| Crystal | System | Functional | Remark | Result |
|---|---|---|---|---|
| Si(100)-(2×1):Cl with one Cl per dimer atom | etch step (*Ge)(*Si)(*SiCl)SiCl + HCl(g) → (*Ge)(*SiCl)SiCl2 + *SiH (HCl breaking the Si-Si back bond; Ge in place of one of the site's Si neighbours), 1.18 nm² cell | transition-state theory on r2SCAN+rVV10 | this method missed its lab check on barriers; a higher saddle may lie on the way | log10 of the rate of crossing the barrier in s⁻¹ (from the gas at 1 Torr, per free site, 25 °C) -22.2; log10 of the rate of crossing the barrier in s⁻¹ (from the gas at 1 Torr, per free site, 250 °C) -11.5; log10 of the rate of crossing the barrier in s⁻¹ (from the gas at 1 Torr, per free site, 600 °C) -5.6; log10 of the rate constant of crossing the barrier in s⁻¹ (from the adsorbed state, 25 °C) -16.6; log10 of the rate constant of crossing the barrier in s⁻¹ (from the adsorbed state, 250 °C) -5.0 |
| amorphous SiO2 with 1.4 free OH per nm² | etch step (*O)3Si(OH) + HCl(g) → (*O)3SiCl + H2O(g) (HCl replacing OH), at the Si that starts bonded to O at 1.62, O at 1.64, O at 1.64 and O at 1.66 Å, whose 1.62 Å bond breaks, 1.45 nm² cell | transition-state theory on rev-vdW-DF2//r2SCAN+rVV10 | r2SCAN+rVV10 missed its lab check on barriers; one patch of a glass that a learned potential made; one site of one small amorphous model; other bonds change too; the surface is metastable, as it has a lower form | log10 of the rate of crossing the barrier in s⁻¹ (from the gas at 1 Torr, per free site, 25 °C) -11.8; log10 of the rate of crossing the barrier in s⁻¹ (from the gas at 1 Torr, per free site, 250 °C) -5.9; log10 of the rate of crossing the barrier in s⁻¹ (from the gas at 1 Torr, per free site, 600 °C) -2.8; log10 of the rate constant of crossing the barrier in s⁻¹ (from the adsorbed state, 25 °C) -7.5; log10 of the rate constant of crossing the barrier in s⁻¹ (from the adsorbed state, 250 °C) 0.7; log10 of the rate constant of crossing the barrier in s⁻¹ (from the adsorbed state, 600 °C) 5.1 |